First-principles data

Task: estimate the DFT (PBE) result for CrMoN2 [P-3m1] (at 8 gigapascals) (remark: doubtful).
Answer: volume 8.9 Å3/atom

Q: What does SevenNet-0 (machine-learned potential) give for TiReGe [P-62m] (-1% uniaxial strain parallel to [11-20])?
A: The energy relative to the unstrained structure is 0.493 meV atom⁻¹ and the uniaxial stress σ (positive in tension) is -1.095 GPa.

Task: estimate the DFT (PBE) result for normal spinel Mg2TiO4 [Fd-3m] (at 10 gigapascals).
Answer: theoretical electronic band gap 4.51 eV

Q: What does DFT-LDA give for MnNi2Sb [P63/mmc]?
A: The theoretical electronic band gap is 0.00 eV.

Q: What does PBE+D3(BJ) give for In2SeS [P-6m2] (-1% uniaxial strain along [11-20])?
A: The volume is 27.8 Å3/atom.

Q: What does r2SCAN meta-GGA give for wurtzite ZnS [P63mc]?
A: The theoretical electronic band gap is 2.79 eV.
In experiments on it, the band gap is 3.89 eV (2H).

Q: What does DFT (PBEsol) give for Pb3ZrTi2O9 [P4/mmm]?
A: The average electron effective mass is 0.72 m_e.

Task: estimate the DFT (PBEsol) result for SiO2 [Fd-3m].
Answer: unit-cell edge length a 7.474 Å, density 1.912 g/cc and ⟨dNN⟩ 1.618 Å
In experiments on it, a = 7.17 Å (β-cristobalite, cubic cell description) and the density is 2.22 g/cm³ (high (β) cristobalite, high-temperature polymorph).

Task: estimate the DFT-LDA result for a two-dimensional structure of BiSbSe3 (+1.2% in-plane biaxial strain).
Answer: average electron effective mass 0.11 m_e

Task: estimate the CHGNet 0.3.0 (machine-learned potential) result for Li2ZnCdP2 [P-4m2] (+1% uniaxial strain along [100]).
Answer: volume 17.5 Å3/atom

Q: What does DFT (PBEsol) give for WIn2B2 [Imm2]?
A: The unit-cell edge length a is 3.274 Å, the unit-cell parameter b is 8.645 Å, the c-axis length is 5.445 Å, the density is 9.376 g/cc, the ⟨dNN⟩ is 2.105 Å and the d_min(B–first shell) is 1.718 Å.

Task: estimate the DFT-LDA result for Hg4Cr2As3I3 [Pm] (under biaxial strain of -0.75% in the (100) plane).
Answer: density of states within about 0.4 eV of the Fermi energy 0.246 states/eV per atom, spin polarization P close to the Fermi level 72.01 % and largest local magnetic moment (spin contribution) 4.254 Bohr magnetons